| formula | space group | system | theory | remark | result |
|---|---|---|---|---|---|
| AgBi2Se3Cl | P21/m | - | DFT (PBEsol) | - | shortest distance between two atoms 2.728 Å |
| Sr2MgZn | R3m | Ca substituting for Mg, 1 in 7 | DFT (PBEsol) | - | lattice constant a 4.775 Å; lattice constant c 22.65 Å; mean distance from the doped site to its 3 nearest neighbours 2.905 Å; change in volume per atom 1.668 % |
| Ru2GaP (ruthenium gallium phosphide) | P4/mmm | neutral Ru vacancy (VRu), pure-element reservoirs, 32-atom supercell | hybrid DFT (HSE06) | doubtful: it includes the strain energy of another functional's geometry | defect formation energy 2.00 eV |
| Au3Ag5 intermetallic | I-4m2 | - | DFT (r2SCAN) | - | energy of formation -0.07 eV per atom |
| Pt2In3 intermetallic | P-3m1 | (0001) surface plane, thickness t = 5.5 Å | DFT (LDA) | doubtful: it includes the strain energy of another functional's geometry | surface energy 1.17 J/m² |
| Ti2TaNb8 | C2/m | (001) surface, 12.3 Å film | HISS | - | work function 3.66 eV |
| Hf4MoPd3 | P4/mmm | (110) surface, 4.6 Å film | PET-OMAD-S (machine-learned potential) | - | surface energy 1.67 J/m² |
| GeSiO4 | P-421m | - | DFT (r2SCAN) | - | lattice constant a 4.295 Å; lattice constant c 5.561 Å |
| Cs2Cu3HfF12 (cesium copper hafnium fluoride) | R-3m | neutral native Cu interstitial (Cu_i), pure-element reservoirs, 36-atom supercell | DFT (PBEsol) | not the ground state | defect formation energy 0.72 eV |
| Ru4IrNi2 intermetallic | P3m1 | Pt substituting for Ru (PtRu) (site 5 of 8), doped with 4.17% platinum | hybrid DFT (HSE06) | - | density of states within about 0.4 eV of the Fermi level 0.693 states/eV per atom |
| LaFeIrSi2 | I-4m2 | (100) surface, 6.1 Å film | hybrid DFT (HSE06) | doubtful: it includes the strain energy of another functional's geometry | surface energy 1.26 J/m² |
| Ca2NiAgC (calcium nickel silver carbide) | P4/mmm | B substituting for C (BC), substitution level 1/6 | r²SCAN+SOC | - | density of states within about 0.4 eV of the Fermi level 0.361 states/eV per atom |